Calculated properties

With vdW-DF2, we obtain for SeEt2 adsorbed on bare Cu(111) (coverage 1.14 per nm², intact) (remark: the same calculation in r2SCAN+rVV10 missed its lab check) an Ead (negative values indicate attraction to the surface) of -0.75 eV. With optB88-vdW//rev-vdW-DF2, we obtain for CH₃CH₂CH₃ on the Ni/Si-terminated (111) surface of NiSi (remark: the same calculation in rev-vdW-DF2 missed its lab check) an adsorption energy, with more negative values meaning stronger binding of -0.42 eV and a formation energy ΔEf with respect to gaseous CH₄ and H₂ of 0.92 eV. With r2SCAN+rVV10//rev-vdW-DF2, we obtain for CH₃C(O)NCH₂ adsorbed on the Ni (111) facet (remark: the same calculation in rev-vdW-DF2 missed its lab check) an adsorption energy, with more negative values meaning stronger binding of -2.64 eV and an energy of formation from CH₄(g), NH₃(g), H₂O(g) and H₂(g) of 2.94 eV. Calculations on H₂O adsorbed on amorphous Al₂O₃ with 7.2 F per nm² (associative (non-dissociative) adsorption at 0.90 nm⁻²) with HSE06-D3//r2SCAN+rVV10 (remark: not checked against measurements; one small patch, and a learned potential made the glass; the surface is metastable, as it has a lower form; a bond of the surface opens) yield an Ead (negative values indicate attraction to the surface) of -1.32 eV. Calculations on N2H4 adsorbed on Si(100)-(2×1), with one NH2 and one H on each dimer, and every NH2 on the same side of the row (coverage 0.85 per nm², intact) with HSE06-D3//r2SCAN+rVV10 (remark: not checked against measurements) yield an Ead (negative values indicate attraction to the surface) of -0.51 eV. Calculations on ZnEt2 adsorbed on fluorinated bixbyite Y2O3(111), with 3.1 bridging F per nm² (associative (non-dissociative) adsorption at 0.52 nm⁻²) with HSE06-D3//r2SCAN+rVV10 (remark: not checked against measurements) yield an Ead (negative values indicate attraction to the surface) of -1.49 eV. Calculations on HBr adsorbed on the bare (110) facet of W (associative (non-dissociative) adsorption at 0.88 nm⁻²) with r2SCAN+rVV10 (remark: this method missed its lab check; at best metastable, as a reacted form is lower in r2SCAN+rVV10) yield an Ead (negative values indicate attraction to the surface) of -0.53 eV. With RPBE-D3//r2SCAN+rVV10, we obtain for SiMe3(NMe2) adsorbed on Si0.5Ge0.5(100)-(2×1), with one Cl on each dimer atom (associative (non-dissociative) adsorption at 0.82 nm⁻²) (remark: not checked against measurements; one random arrangement of the alloy) an Ead (negative values indicate attraction to the surface) of -0.45 eV. With optB88-vdW, we obtain for SiH(NMe2)3 adsorbed on bare C54-TiSi2(001) (associative (non-dissociative) adsorption at 0.64 nm⁻²) (remark: not checked against measurements; the thin slab distorts; the surface is metastable, as it has a lower form) an Ead (negative values indicate attraction to the surface) of -1.40 eV. Calculations on NiCp2 adsorbed on Si-terminated NiSi2(111) with RPBE//rev-vdW-DF2 (remark: the same calculation in rev-vdW-DF2 missed its lab check) yield an adsorption energy, with more negative values meaning stronger binding of -0.12 eV and a formation energy referenced to solid Ni and gas-phase CH₄ and H₂ of 13.84 eV. With RPBE-D3//r2SCAN+rVV10, we obtain for α-cristobalite SiO₂(101) with 4.9 NH₂ per nm² and adsorbed NH₃ (associative (non-dissociative) adsorption at 0.61 nm⁻²) (remark: not checked against measurements; the surface is metastable, as it has a lower form) an Ead (negative values indicate attraction to the surface) of -0.41 eV. Calculations on CF2 adsorbed on bare monoclinic ZrO2(-111) (coverage 0.75 per nm², intact) with r2SCAN+rVV10 (remark: not checked against measurements; partly dissociated, with a bond stretched by over 18%; at best metastable, as a reacted form is lower in r2SCAN+rVV10; a bond of the surface opens) yield an Ead (negative values indicate attraction to the surface) of -2.13 eV. Calculations on ZrCl4 adsorbed on bare monoclinic HfO2(-111) (coverage 0.76 per nm², intact) with HSE06-D3//r2SCAN+rVV10 (remark: not checked against measurements; partly dissociated, with a bond stretched by over 18%) yield an Ead (negative values indicate attraction to the surface) of -3.76 eV. Calculations on BH₂OC(CH₃)(CHC(CH₃)(O)) adsorbed on the Mo(321) surface with r2SCAN+rVV10//rev-vdW-DF2 (remark: the same calculation in rev-vdW-DF2 missed its lab check) yield an adsorption energy, with more negative values meaning stronger binding of -4.04 eV and an energy of formation from BH₃(g), H₂O(g), CH₄(g) and H₂(g) of 0.22 eV. Calculations on CF2 adsorbed on TiN(111), with a full layer of O in the places of the next N, and H on one O in three (coverage 1.08 per nm², intact) with r2SCAN+rVV10 (remark: not checked against measurements; an idealized termination; at best metastable, as a reacted form is lower in r2SCAN+rVV10) yield an Ead (negative values indicate attraction to the surface) of -0.83 eV. With HSE06-D3//r2SCAN+rVV10, we obtain for AlCl₃ on the (0001) face of β-Si₃N₄ with surface densities of 6.0 nm⁻² Cl and 6.0 nm⁻² NH (associative (non-dissociative) adsorption at 0.67 nm⁻²) (remark: not checked against measurements; counts from the monomer, though the vapour can be largely dimers) an Ead (negative values indicate attraction to the surface) of -0.61 eV. With ωB97M-V//r2SCAN+rVV10, we obtain for pyridine adsorbed on bare monoclinic WO3(001) (coverage 0.92 per nm², intact) an Ead (negative values indicate attraction to the surface) of -1.56 eV. With RPBE-D3//r2SCAN+rVV10, we obtain for SiH(NMe2)3 adsorbed on hydroxylated hexagonal La2O3(0001), with 10.0 OH per nm² (coverage 0.83 per nm², intact) (remark: not checked against measurements; one of several forms of this termination; the surface is metastable, as it has a lower form) an Ead (negative values indicate attraction to the surface) of -0.79 eV. Calculations on HfCl4 adsorbed on hydroxylated MgO(111), with 13.1 bridging OH per nm² (coverage 1.09 per nm², intact) with HSE06-D3//r2SCAN+rVV10 (remark: not checked against measurements) yield an Ead (negative values indicate attraction to the surface) of -2.97 eV. Calculations on BuNH2 adsorbed on bare Ru(0001) (associative (non-dissociative) adsorption at 0.99 nm⁻²) with r2SCAN+rVV10 (remark: this method missed its lab check) yield an Ead (negative values indicate attraction to the surface) of -1.85 eV. With optB88-vdW//rev-vdW-DF2, we obtain for Ir(acac)3 adsorbed on B-precovered Ir(111) (23.6 B/nm²) (1.61 nm² cell, acac: acetylacetonate) (remark: the same calculation in rev-vdW-DF2 missed its lab check on clean surfaces; the search may have missed a lower arrangement of the layer) an adsorption energy, with more negative values meaning stronger binding of -1.85 eV and an adsorption energy difference from the bare surface (positive if weaker) of 0.37 eV. Calculations on Rh(acac)(CO)2 adsorbed on Rh(111) precovered with 3.8 NH per nm² (1.57 nm² cell, acac: acetylacetonate) with r2SCAN+rVV10//rev-vdW-DF2 (remark: the same calculation in rev-vdW-DF2 missed its lab check on clean surfaces; the slab's lower magnetic state isn't used) yield an adsorption energy, with more negative values meaning stronger binding of -3.46 eV and an adsorption energy difference from the bare surface (positive if weaker) of 0.48 eV. With rev-vdW-DF2, we obtain for MeNH2 adsorbed on bare NiAl(110) (associative (non-dissociative) adsorption at 1.08 nm⁻²) (remark: the same calculation in r2SCAN+rVV10 missed its lab check) an Ead (negative values indicate attraction to the surface) of -1.08 eV. With RPBE-D3//r2SCAN+rVV10, we obtain for NF₃ adsorbed on OH-terminated 4H-SiC(0001), with one OH on each top Si atom (associative (non-dissociative) adsorption at 1.02 nm⁻²) (remark: not checked against measurements; an idealized termination) an Ead (negative values indicate attraction to the surface) of -0.11 eV.